Calculated properties

reaction Ru(cymene)(chd)* → Ru(chd)* + cymene* on Ru(10-15) precovered with 11.8 H per nm², 1.69 nm² cell, chd: 1,3-cyclohexadiene, cymene: p-cymene; optB88-vdW//rev-vdW-DF2 (remark: the same calculation in rev-vdW-DF2 missed its lab check on clean surfaces' barriers; the barrier may be far too high, as the path may not begin at the reactant's lowest pose; the barrier may be far too high, as the top wasn't joined to the reactant; no saddle, as the path falls straight to the products); barrier along the proposed path, relative to the gas-phase reactant: -2.94 eV
reaction Rh(Me-amd)(CO)2* → Rh(CO)2* + Me-amd* on Rh(111) precovered with 5.1 C2H5 per nm², 1.57 nm² cell, Me-amd: N,N'-dimethylacetamidinate; r2SCAN+rVV10//rev-vdW-DF2 (remark: the same calculation in rev-vdW-DF2 missed its lab check on clean surfaces' barriers; any barrier to entering the layer is left out; no saddle, and the path may rise further; the slab's lower magnetic state isn't used); barrier along the proposed path, relative to the gas-phase reactant: -0.90 eV